Calculated properties

The reaction O-H* + ZnEt2 → O-ZnEt* + C2H6 (first ligand exchange) on monoclinic HfO$_2$(001) ALD starting surface with 7.6 bridging hydroxyls (OH) per nm² (1.06 nm² cell) was studied in transition-state theory on HSE06-D3(BJ)//r2SCAN+rVV10 (remark: r2SCAN+rVV10 missed its lab check on barriers), where its log10 k (s⁻¹) for barrier crossing from the adsorbed state, 100 °C equals 6.0, its log10 k (s⁻¹) for barrier crossing from the adsorbed state, 200 °C equals 7.3, its log10 k (s⁻¹) for barrier crossing from the adsorbed state, 300 °C equals 8.2 and its log10 k (s⁻¹) for barrier crossing from the adsorbed state, 400 °C equals 8.9. An O atom (bonded to 2 Ga and 1 Zn; 2.93 Å from the defect) at interstitial H (charge -1; as H on metal; nearest metals Ga at 1.6 Å, Ga at 2.5 Å, In at 2.7 Å, Ga at 2.9 Å and Ga at 3.4 Å) in amorphous In-Ga-Zn oxide (In:Ga:Zn = 1:4:1) was studied in HSE06 on r2SCAN geometries (remark: such values missed their lab check; a learned potential made the glass; usually not the lowest form at this charge), where its C_Q(¹⁷O) equals 5.46 MHz. Si-terminated MnP-type NiSi(001) roughened by 0.5 monolayer of its own atoms on random lattice sites (mean of 2 samples, cut with its top layer 0.59 Å above the next (Ni) layer, 103 Å² surface cell) was studied in PBEsol + Boltzmann transport (remark: the same calculation in r2SCAN missed its lab check on pure metals; the bare face reconstructs in this cell), where its diffusivity of surface scattering, 1 - p (0 if perfectly specular) equals 0.637, its direction-averaged (ρ − ρ$_{bulk}$)·d per surface of a thick film equals 11.05 μΩ cm nm, its thickness-normalized surface resistivity contribution, Δρ·t per surface, thick film, [010] current direction equals 15.54 μΩ cm nm and its thickness-normalized surface resistivity contribution, Δρ·t per surface, thick film, [100] current direction equals 6.54 μΩ cm nm. A Zn atom (neighbours O at 1.88, 1.89 and 1.89 Å; nearest metal In at 3.08 Å; 2.48 Å from the defect) at an O vacancy (charge +1; the missing O was bonded to 1 In and 3 Zn; nearest metals In at 2.0 Å, Zn at 2.4 Å, Zn at 2.5 Å, Zn at 2.7 Å and Zn at 3.7 Å) in amorphous In-Ga-Zn oxide (In:Ga:Zn = 5:1:6) was studied in HSE06 on r2SCAN geometries (remark: not checked against measurements; a learned potential made the glass; the isotropic part lacks core polarization; this form is never the stable one in HSE06), where its a$_{iso}$(⁶⁷Zn) equals -6.8 MHz, its ⁶⁷Zn hyperfine tensor eigenvalue closest to zero equals -3.9 MHz, its principal ⁶⁷Zn hyperfine coupling constant of intermediate magnitude equals -7.5 MHz and its largest-magnitude principal value of the ⁶⁷Zn hyperfine tensor equals -8.9 MHz. Within r2SCAN, Li at an interstitial site in wurtzite AlN (P6$_3$mc, hexagonal) (charge +1) is found to have a smallest eigenvalue of the on-site force-constant matrix of Li of 7.3 eV/Å², a Li self-force constant in the principal direction of intermediate stiffness of 10.9 eV/Å² and an on-site IFC of Li (stiffest axis) of 10.9 eV/Å². An N atom (bonded to 2 C and Ta; N-C 1.45 to 1.46 Å, N-Ta 1.98 Å) of intact adsorbed Ta(NMe2)5 on Si(100)-2×1 surface saturated with H–Si–Si–OH dimers, all oriented the same way within a row (coverage 0.85 per nm²) was studied in r2SCAN ΔSCF on r2SCAN+rVV10 geometries (remark: its lab check passed, but had no case like this), where its N 1s binding energy (referenced to the vacuum level of the adsorbate-free surface, calibrated to one measured line) equals 402.67 eV. the gas-phase ion-pair formation e⁻ + Si(OH)(OEt) → Si(OH)⁺ + OEt⁻ + e⁻ was studied in CCSD(T)//ωB97X-D3(BJ) (remark: not checked against measurements), where its E$_{th}$ (thermochemical, 0 K) equals 9.83 eV. An O atom (bonded to 3 In and 1 Zn; to 2 In and 1 Zn without the defect; 3.70 Å from the defect) at an O vacancy holding one H (charge +1; as H on metal; the missing O was bonded to 3 In and 1 Zn; nearest metals Zn at 1.7 Å, In at 2.2 Å, In at 2.5 Å, In at 2.6 Å and In at 3.4 Å) in amorphous mixed oxide of indium, gallium and zinc in the atomic proportions 3:1:2 was studied in LAK on r2SCAN geometries (remark: such values missed their lab check; a learned potential made the glass; includes a lasting rearrangement of the glass), where its C_Q(¹⁷O) equals 2.24 MHz. Within r2SCAN, vacancy-assisted Ta migration in Hf1 N1 (Fm$\bar{3}$m, cubic) (on Hf's site, paired with a vacancy of Hf) is found to have a Bader atomic charge of tantalum in the transition-state configuration of 1.76 e, a local magnetic moment on Ta in the transition state of 0.24 μB, a relaxation volume at the saddle point of 3.4 Å3 and a d$_{min}$(Ta-N) at the TS of 1.96 Å. Within r2SCAN, Sn incorporated on the Mo sublattice in Mo1 Si2 (I4/mmm, tetragonal) is found to have a relaxation volume in a 225-site supercell of 12.1 Å3, a separation between the defect atom and its nearest Si neighbour of 2.74 Å and a net atomic charge of the Sn defect atom from Bader analysis of 0.39 e. Within a mean-field microkinetic model on r2SCAN+rVV10//rev-vdW-DF2 (worse than guessing on published processes), an ABC-type thermal ALD process for Al$_3$Ti on Al-terminated Al$_3$Ti(110) (A = Ti(CH$_3$CH(CH$_3$)O)4, B = Al(CH$_3$)$_2$Cl, C = H$_2$) (doses: 10 Pa for 2 s then 100 Pa for 10 s then 100 Pa for 10 s, with 5 s purges) (remark: this model missed its lab check; the model has no sink for the precursor's carbon, so any that stays limits growth; saturation is unsure, as dense layers rebuild the surface; no growth of Al3Ti, with solid Al2O3 favoured; that may be false, as this functional puts deposition too far uphill; the co-reactant alone keeps depositing its own metal; not yet steady) is found to have a net per-cycle Al growth at 200 °C of 0.0072 atoms/nm² and a net per-cycle Ti growth at 200 °C of 0.00 atoms/nm². The W_Cu-N_i pair in Cu (Fm$\bar{3}$m, cubic) (108-site supercell) was studied in r2SCAN, where its distance between the tungsten and nitrogen atoms in the most energetically favorable arrangement found equals 1.86 Å. Within r2SCAN+rVV10//rev-vdW-DF2, the reaction Mo(C6H6)2* → Mo(C6H6)* + C6H6* on Mo(110) precovered with 4.6 NH per nm² (1.75 nm² cell) (remark: the same calculation in rev-vdW-DF2 missed its lab check on clean surfaces' barriers; any barrier to entering the layer is left out; the saddle is mainly another motion than the bond's breaking) is found to have an apparent activation energy relative to the gas-phase reactant of -0.43 eV. a pair of neutral Ti and Tl atoms in vacuum (lowest electronic state found, head-on collision, by centre-of-mass energy) was studied in scalar-relativistic PBE0 (remark: not checked against measurements; lacks spin-orbit coupling, which matters here), where its internuclear separation at closest approach for E = 1 eV equals 2.131 Å, its internuclear separation at closest approach for E = 3 eV equals 1.984 Å, its internuclear separation at closest approach for E = 10 eV equals 1.736 Å, its internuclear separation at closest approach for E = 30 eV equals 1.452 Å and its internuclear separation at closest approach for E = 100 eV equals 1.143 Å. An In atom (neighbours O at 2.03, 2.07, 2.17, 2.23 and 2.25 Å; nearest metal In at 3.01 Å; 2.63 Å from the defect) at an O vacancy (charge +1; the missing O was bonded to 4 In; nearest metals In at 2.0 Å, In at 2.4 Å, In at 2.6 Å, In at 2.6 Å and Zn at 3.3 Å) in amorphous In-Ga-Zn oxide (In:Ga:Zn = 5:1:3) was studied in HSE06 on r2SCAN geometries (remark: a learned potential made the glass; it may ionize in a larger cell), where its l = 0 component of the spin population in the atom's PAW augmentation sphere equals 0.004 electrons, its α minus β p-electron population in the atom's PAW sphere equals 0.005 electrons and its d-orbital spin population in the atom's PAW sphere equals 0.005 electrons. Within r2SCAN, Si (Fd-3m) with Bi on 1.56% of the Si sites (7.7×10²⁰ cm⁻³) (periodic array of neutral dopants, at the undoped r2SCAN lattice) (remark: not checked against measurements) is found to have a calculated ΔE$_g$ from dopant-induced strain only of 0.018 eV. Interstitial C in Al3Lu (Pm-3m) was studied in r2SCAN, where its relaxation volume in a 216-site supercell equals 9.3 Å3, its separation between the defect atom and its nearest Al neighbour equals 2.04 Å and its net atomic charge of the C defect atom from Bader analysis equals -3.25 e. Within HSE06, a W vacancy in a stack of monoclinic HfO2(010) between W(110) electrodes (in the electrode's outer plane at interface 1, at a site bonded to 2 O + 8 W, 9.4×10¹³ per cm²) (remark: one site in one model; a hybrid's energy for a metal is a doubtful reference; not checked against measurements) is found to have a formation energy at the electrode's Fermi level (against bcc W) of 0.76 eV. The reaction Ga* + 3 F* + 2 SiCl4(g) → Ga vacancy + GaFCl2(g) + 2 SiFCl3(g) at a top Ga atom (originally bonded to 5 F) on GaF$_3$(01$\bar{1}$2), fivefold site (2.01 nm² cell) was studied in r2SCAN+rVV10 (remark: this method missed its lab check on which materials etch), where its energy of the overall reaction per atom removed equals 2.87 eV. A surface O atom (bonded to 2 Al, and to Hf of the adsorbate; level with the adsorbate-free surface's top heavy atom; one of 2 alike) beside the adsorbed product of the step O-H* + O-Hf(NEtMe)3* → (O)2Hf(NEtMe)2* + HNEtMe (earlier: Hf(NEtMe)4 binds at O-H and loses NEtMe as HNEtMe) on surface-hydroxylated (0001) α-Al$_2$O$_3$ (areal density of bridging OH = 15.3 nm⁻²) (coverage 0.73 per nm²) was studied in PBEsol ΔSCF on r2SCAN+rVV10 geometries (remark: its lab check passed, but had no case like this; the product may have lower forms), where its O 1s binding energy (referenced to the vacuum level of the adsorbate-free surface, calibrated to one measured line) equals 534.22 eV and its ΔBE(O 1s) vs. the substrate peak equals -0.12 eV. the reaction Ru(cymene)(chd)* → Ru(cyclo[CH2CHCHCHCHCH])(cymene)* + H* on Ru(10-15) (chd: 1,3-cyclohexadiene, cymene: p-cymene) was studied in harmonic transition-state theory on rev-vdW-DF2 (remark: this method missed its lab check on barriers), where its decadic logarithm of the forward rate coefficient in s⁻¹ at 200 °C equals 13.0, its decadic logarithm of the forward rate coefficient in s⁻¹ at 300 °C equals 13.0, its decadic logarithm of the forward rate coefficient in s⁻¹ at 400 °C equals 13.0, its log₁₀(k_−1/s⁻¹), reverse step, per site with θ = 1 for each reacting adsorbate, T = 300 °C equals 7.1 and its log10 of the reactive sticking probability at 300 °C equals 0.0. Within ωB97M-V//ωB97X-D3(BJ), gaseous SiMe2(OSiMe3)2 (name: octamethyltrisiloxane) is found to have a cation relaxation energy (E$_{relaxed}$ − E$_{neutral}$ geometry) of -0.82 eV. An O atom (bonded to 2 In and 1 Ga; 3.21 Å from the defect) at an O vacancy holding one H (charge +1; as H on metal; the missing O was bonded to 3 In; nearest metals In at 2.0 Å, In at 2.2 Å, In at 2.5 Å, Ga at 3.4 Å and In at 3.4 Å) in amorphous indium gallium oxide with an atomic In:Ga ratio of 1:1 was studied in r2SCAN (remark: not checked against measurements; a learned potential made the glass; without the cell's charged background, about 0.2 eV higher per unit of positive charge; with the core hole its sign may differ), where its initial-state contribution to the O 1s binding energy shift from the average over O atoms in the defect-free film equals 0.06 eV and its change in the atom's initial-state O 1s binding energy on introducing the defect equals 0.06 eV. Within PBEsol, Gd-substituted m-phase Hf$_{0.5}$Zr$_{0.5}$O$_2$ (P21/c) with a Gd cation fraction of 12.5% and a compensating O-vacancy fraction of 3.12% (clamped to the polar phase's (001) plane at 0% biaxial strain, in its own lowest orientation, one quasi-random Hf14Zr14Gd4O62 cell) (remark: not checked against measurements) is found to have an orientationally averaged static dielectric constant, clamped cell of 19.1, a static ε^S$_{33}$ in the film frame, long axis along the normal and twofold axis in the plane of 16.6, a mean optical dielectric constant of 5.01, a smallest principal component of the clamped static dielectric tensor of 16.4, a median principal value of the static relative permittivity tensor, constant strain of 20.1 and a highest principal static relative permittivity at constant strain of 20.9. One H2 molecule in amorphous Ta2O5 (at one cell's lowest site, centred 2.66 Å from the nearest atom of the undisturbed glass, closest contact H to O 2.41 Å) was studied in r2SCAN+rVV10 (remark: not checked against measurements; a learned potential made the glass), where its dissolution energy (referenced to the free gas, negative if favorable) equals -0.14 eV and its zero-point correction to the dissolution energy equals 0.09 eV. Within rev-vdW-DF2, CoH(PF3)3 adsorbed on Si-terminated CoSi2(111) is found to have a net Bader charge of the adsorbate of -0.39 e, a ΔΦ$_{ads}$ at an area of 1.49 nm² per adsorbate of 0.18 eV and a highest-frequency harmonic mode of the adsorbate of 1167 cm-1. Within B3LYP-D4/C-PCM with no outer waters, [Hg(C$_2$O$_4$)(H$_2$O)$_3$] in aqueous solution (distorted square pyramidal, singlet, ligand bound by 2 carboxyl O; ligand, in any protonation state: oxalate) is found to have a harmonic frequency of the highest-energy normal mode of 3821 cm-1. the reaction Al(C2H5)3Cl* → Al(C2H5)3* + Cl* on Al-terminated θ-CuAl2(001) was studied in RPBE//rev-vdW-DF2 (remark: this method puts whole depositions too far uphill), where its reaction energy relative to isolated adsorbed species, without coadsorbate interactions equals 0.06 eV. Within r2SCAN, the 36 Ga atoms in amorphous mixed oxide of indium, gallium and zinc in the atomic proportions 2:3:1 (defect-free, quenched sample 1) (remark: such values missed their lab check; a learned potential made the glass) is found to have a ⁷¹Ga C_Q magnitude averaged over all sites of 16.1 MHz, an average absolute nuclear quadrupole coupling constant (C_Q) of ⁷¹Ga for the 27 sites with 4-fold oxygen coordination of 16.4 MHz and an average absolute nuclear quadrupole coupling constant (C_Q) of ⁷¹Ga for the 9 sites with 5-fold oxygen coordination of 15.3 MHz. the reaction MoO2(NH2)* → MoO(NH)(OH)* on Mo/N-terminated β-Mo2N(001) was studied in rev-vdW-DF2, where its stretched N-H bond length in the TS geometry (bond breaking) equals 1.35 Å, its d(H–O) at the transition state for the incipient bond equals 1.21 Å, its imaginary frequency of the transition state (magnitude, rigid slab) equals 1529 cm-1, its net Bader charge of the adsorbate at the transition state equals -1.20 e and its ZPE difference between transition state and initial state equals -0.16 eV. barium-doped Hf$_{0.5}$Zr$_{0.5}$O$_2$ in the polar Pca2_1 phase, Ba on 3.12% of cation sites with compensating V_O on 1.56% of O sites ((001) film at -1% biaxial strain, one quasi-random Zr16Hf15BaO63 cell, single domain, axis 1 the long one and 3 along the polarization as counted from fluorite) was studied in LDA (remark: not checked against measurements), where its elastic stiffness C$_{11}$ equals 422 GPa, its elastic stiffness C$_{22}$ equals 369 GPa, its elastic stiffness C$_{33}$ equals 377 GPa, its elastic stiffness C$_{23}$ equals 130 GPa, its elastic stiffness C$_{13}$ equals 136 GPa and its elastic stiffness C$_{12}$ equals 177 GPa. solid Zn(C8H16NS2)2 (C8H16NS2 has SMILES CCCN(C(=S)[S-])C(C)CC) (molecular crystal, space group P21/c, 4 formula units per primitive cell, an ordered model of a disordered crystal) was studied in rev-vdW-DF2 (remark: this method missed its lab check on differences between like compounds; melting and decomposition are ignored; this method overstates metal-organics' vapor pressures, on average over tenfold; this functional's sublimation energies depend on the pseudopotentials), where its vapour pressure at 25 °C expressed as log₁₀(p/Pa) equals -10.0, its vapour pressure at 175 °C expressed as log₁₀(p/Pa) equals 0.2, its vapour pressure at 225 °C expressed as log₁₀(p/Pa) equals 2.2, its vapour pressure at 275 °C expressed as log₁₀(p/Pa) equals 3.8 and its sublimation temperature T$_{sub}$ at a vapour pressure of 1 mmHg equals 496 K.